Simulation summary

Crystal & Symmetry & Method & Result \\
\hline
Sr2CuAg3Sn4 & P-4m2 & DFT (r2SCAN) & optical reflectivity R at 450 nm 44 %; optical reflectivity R at 550 nm 37 %; optical reflectivity R at 633 nm 54 %; optical reflectivity R at 650 nm 58 % \\
In5Au3Sc2 & Cmc21 & DFT (r2SCAN) & average Bader volume per Sc atom 13.3 Å3; average Bader volume per Au atom 27.1 Å3; average Bader volume per In atom 21.7 Å3 \\
SrScB2O6 & R-3 & DFT (r2SCAN) & unscreened free-carrier plasma energy ħω_p 0.78 eV; lowest of the three principal unscreened plasma energies 0.42 eV; first (lowest) plasmon energy 0.52 eV; width of the transparency window above the plasmon 0.04 eV; solar-weighted absorptance of an optically thick sample 89 %; VLT (10 nm film) 95 % \\
La2Ni3PdP4 & P-4m2 & DFT (r2SCAN) & ε2^inter(3 eV) 11; ε2^inter(5 eV) 11 \\
Na2MoO4 & Fddd & DFT (r2SCAN) & energy separation ΔE to the next valence band 0.00 eV \\
Co16Ta6Ge7 & Fm-3m & DFT (r2SCAN) & elastic constant C11 378 GPa; elastic constant C12 142 GPa; elastic constant C44 117 GPa \\
Sr2PaNpO8 & P2/m & DFT (r2SCAN) & electron effective mass m* 6.40 mₑ \\
Mg2Ag5Sn2 & Amm2 & DFT (r2SCAN) & absorption cross section per unit volume of a small sphere in water from 400 to 700 nm 11 μm²/μm³; absorption cross section per unit volume of a small sphere in water from 700 to 1350 nm 3.6 μm²/μm³ \\